Simulation summary

At the r²SCAN level, KPO3NH3 (P21/c) shows an electrons per atom (filled shells, N 2p) of 4.3, a band centre from the valence band top (filled shells, N 2p) of -6.21 eV, an electrons per atom (filled shells, H 1s) of 0.5 and a band centre from the valence band top (filled shells, H 1s) of -6.96 eV.
According to r²SCAN, intermetallic La2Cu5Ga (Cmcm) has an electrons per atom (filled shells, La 5d) of 2.4, a band centre from the Fermi level (filled shells, La 5d) of -2.39 eV, an electrons per atom (filled shells, La 4f) of 0.2, a band centre from the Fermi level (filled shells, La 4f) of -1.81 eV, an electrons per atom (filled shells, Cu 3d) of 9.7 and a band centre from the Fermi level (filled shells, Cu 3d) of -3.05 eV.
According to r²SCAN, La6Ge2RuS14 (P3) has an electrons per atom (filled shells, Ru 4d) of 7.0, a band centre from the valence band top (filled shells, Ru 4d) of -1.45 eV, an electrons per atom (filled shells, S 3p) of 4.6 and a band centre from the valence band top (filled shells, S 3p) of -2.95 eV.
According to r²SCAN+rVV10, LaIrIn2Te (lanthanum iridium indium telluride) (P4/mmm) has an electrons per atom (filled shells, In 5s) of 1.3, a band centre from the Fermi level (filled shells, In 5s) of -5.23 eV, an electrons per atom (filled shells, In 5p) of 1.7, an electrons per atom (filled shells, Te 5s) of 1.8, a band centre from the Fermi level (filled shells, Te 5s) of -10.92 eV and an electrons per atom (filled shells, Te 5p) of 4.5.
According to r²SCAN, TaMo3 (Imma) has an electrons per atom (filled shells, Ta 5d) of 3.9, a band centre from the Fermi level (filled shells, Ta 5d) of -2.44 eV, an electrons per atom (filled shells, Mo 4d) of 5.2 and a band centre from the Fermi level (filled shells, Mo 4d) of -2.60 eV.
According to r²SCAN+rVV10, La2Zn2I (R-3m) has an electrons per atom (filled shells, La 5d) of 2.6, a band centre from the Fermi level (filled shells, La 5d) of -1.92 eV, an electrons per atom (filled shells, La 4f) of 0.2, a band centre from the Fermi level (filled shells, La 4f) of -1.48 eV, an electrons per atom (filled shells, Zn 3d) of 9.9 and a band centre from the Fermi level (filled shells, Zn 3d) of -7.18 eV.
According to r²SCAN, Sc3Zn (Immm) has an electrons per atom (filled shells, Sc 3d) of 2.0, a band centre from the Fermi level (filled shells, Sc 3d) of -0.96 eV, an electrons per atom (filled shells, Zn 3d) of 9.9 and a band centre from the Fermi level (filled shells, Zn 3d) of -7.08 eV.
According to r²SCAN+rVV10, AsN2Se2 (C2/m) has an electrons per atom (filled shells, Se 4p) of 4.2 and a band centre from the Fermi level (filled shells, Se 4p) of -2.55 eV.